Calculated properties

- an extra Ir atom in amorphous Si4O5N2, charge +2, mean over cells' lowest sites: DFT (r2SCAN) (remark: this method missed its lab check; a learned potential made the glass) distance from Ir to its nearest atom 1.95 Å